formula	system	theory	remark	result
Al2O3(0001) (α phase, clean surface)	surface Al atom (bonded to 3 O, and to I of the adsorbate; 0.4 Å above the adsorbate-free surface's top heavy atom; one of 3 alike) beside intact adsorbed TiI4, surface concentration Γ = 0.73 nm⁻²	r2SCAN ΔSCF on r2SCAN+rVV10 geometries	its lab check passed, but had no case like this; partly dissociated, with a bond stretched by over 18%; at best metastable, as a reacted form is lower	Al 2p3/2 BE shift from the substrate signal 0.05 eV; initial-state contribution to the substrate-referenced aluminum 2p3/2 binding-energy shift 0.16 eV; final-state (screening) contribution to the Al 2p3/2 binding energy shift from the substrate line -0.11 eV
bare AlN(10-10) surface	surface Al atom (bonded to 3 N, and to C of the adsorbate; level with the adsorbate-free surface's top heavy atom) beside intact adsorbed GaEt3, surface concentration Γ = 1.08 nm⁻²	PBEsol ΔSCF on r2SCAN+rVV10 geometries	its lab check passed, but had no case like this; at best metastable, as a reacted form is lower	Al 2p3/2 BE shift from the substrate signal 0.54 eV